First-principles data

At the r²SCAN level, half-Heusler FeTiTe shows a shear modulus of 83 GPa and a Young's modulus of 212 GPa. At the r2SCAN+U+rVV10 level, the (10-11) surface of Tl3V5O14 in P31m shows a surface energy of 0.50 J/m2. According to r²SCAN, NaSr₆O₆(O₂) in P2₁/m, monoclinic has a magnetic moment of 0.00 μB/atom. According to NEVPT2, Ba₂Sc₂O₅ in Pbcm, orthorhombic has an energy of Cr³⁺'s ⁴T2 band of 1.73 eV and an energy of Cr³⁺'s ⁴T1(F) band of 2.73 eV.